Simulation summary

Formula	Symmetry	Case	Functional	Remark	Result	lab value
Ag₄OF₂	C2/m	(310) surface plane, terminated by Ag over F, Ag and O	r²SCAN	-	surface relaxation Δz of the outer Ag atoms (relative to the slab center, outward positive) -0.14 Å	-
beta-PaH3	Pm-3n	(100) surface, ending in 2 H over Pa3H4	r²SCAN	-	workfunction 2.9 eV	-
RuSbAs	Pmn2₁	(100) surface plane, terminated by half a layer of RuSbAs over RuSbAs	r²SCAN	-	mean tensile surface stress (τ11 + τ22)/2 0.8 N/m	-
Lu₂BiO₂	I4/mmm	(103) surface plane, terminated by O over Lu₂Bi	r²SCAN	-	mean tensile surface stress (τ11 + τ22)/2 2.0 N/m	-
Be₂Si₂As₃P	C2	P-site C (C(P)), in the growth limit that most favours this defect	r2SCAN with HSE06 band edges	-	formation energy at the VBM for charge state 0 2.21 eV; formation energy at the VBM for charge state -1 2.26 eV	-
Th₂Au	I4/mcm	(110) surface plane, terminated by half a layer of Th over Th	r²SCAN	-	γ_surf 1.4 J/m²	-
wurtzite gallium nitride	-	Fe in an interstitial position (Feᵢ)	HSE06	further charges may be stable	ZPL position for hole capture by a center of charge +1 1.94 eV; Franck–Condon relaxation energy on hole trapping by the +1 charge state 0.69 eV; ⟨ħω⟩ (h⁺ capture, initial q = +1) 69 meV; lower limit on the Huang–Rhys factor for hole capture by a center of charge +1 9.9; classical activation barrier to radiationless hole capture at a centre of charge +1 0.57 eV; luminescence band maximum for radiative capture of a hole by the defect with charge +1 1.25 eV	-
rock-salt magnesium oxide	-	Mg-site Cu (Cu(Mg))	r2SCAN with HSE06 band edges	-	(+2/+1) charge transition level above the VBM 0.06 eV; (+2/+1) charge transition level below the CBM 6.48 eV; (+1/0) charge transition level above the VBM 1.92 eV; (+1/0) charge transition level below the CBM 4.63 eV; (0/−1) charge transition level above the VBM 3.87 eV; (0/−1) charge transition level below the CBM 2.67 eV	-
BaC₂O₄ (barium oxalate)	P-1	(012) surface plane, terminated by 2 O over O	r²SCAN	-	energy of occupied surface states above the valence band maximum 0.32 eV; mean tensile surface stress (τ11 + τ22)/2 0.7 N/m	-
zinc-blende gallium arsenide	-	interstitial Ti (Tiᵢ) diffusion, +1 charge state, unpaired electrons: 3	HSE06	-	migration barrier in all three dimensions 1.58 eV	-
La2Ta3O8S2	Pnnm	O vacancy, site 4g at 0.13 0.55 0, in the growth that favours it most	r2SCAN with HSE06 band edges	further charges may be stable	energy of defect formation with the Fermi level at the gap centre 1.86 eV	-
Ga₄SbAs₃	P-43m	(100) surface plane, terminated by half a layer of SbAs over 2 Ga, from the bulk band edges	HSE06	-	electron affinity χ 4.3 eV	-
silver subfluoride (Ag₂F)	P-3m1	dilute Te impurity	r²SCAN	it replaces Ag	enthalpy of dissolution per solute atom at saturation 1.28 eV; relaxation volume ΔV_rel 12.3 Å³ per solute atom	-
wurtzite aluminum antimonide	-	(11-20) surface plane, terminated by AlSb over AlSb, from the bulk band edges	r2SCAN+rVV10	-	electron affinity χ 3.5 eV	AlSb (zincblende, F-43m): electron affinity = 3.6 eV (300 K)
paracostibite cobalt antimony sulfide	-	S-site Cl (Cl(S))	r2SCAN with HSE06 band edges	further charges may be stable	(+1/0) charge transition level above the VBM 0.99 eV; (+1/0) charge transition level below the CBM 0.01 eV	-
RhSnTe₄	C2/m	-	r2SCAN+rVV10	-	vertical distance between the top and bottom atoms of a layer 3.40 Å; d_interlayer (bulk) 5.98 Å; minimum interatomic separation between neighbouring layers 3.70 Å	-